First-principles data

SiO2(101) (α-cristobalite, 4.9 single silanols/nm²), band of the bend of OH bonded to Al and Hf (one mode per cell) at the reacting site after the step Hf-O-H* + AlMe3 → Hf-O-AlMe2* + CH4 (earlier: HfCl4 binds at O-H and loses Cl as HCl, then H2O replaces the grafted group's Cl with OH, releasing HCl (three times)), 1.6 nm² cell | r2SCAN+rVV10 (remark: the product may have lower forms) | proportion of the band due to the named motion: 74 %